Calculated properties

| Formula | Space group | Functional | Average volume per atom [A^3/atom] |
|---|---|---|---|
| MnNb₂Hf | Immm | DFT (r2SCAN) | 17 |
| Sn₂ZrHfSe₈ | I4̄m2 | GAM | 29 |